Compound	Space group	Case	Functional	Result
Ti2MoPd	Fm-3m	(110) facet, 8.8 Å thick film	r2SCAN+SOC	surface energy γ 2.34 J/m2
Ba2PtCuZn6	R-3m	substitutional Cd on the Zn site (Cd_Zn), site fraction 1/18	GGA-PBEsol	density of states within about 0.4 eV of the Fermi energy 0.511 states/eV per atom
Ga4N3As	Cm	Mg substituting for Ga (next to 3 N), 1 in 16	MACE-MPA-0 (machine-learned potential)	substitution energy -0.73 eV
BaY2SeS2	C2/m	-	SevenNet-l3i5 (machine-learned potential)	vt (polycrystal) 2.503 km s⁻¹; ΘD (elastic) 282.7 K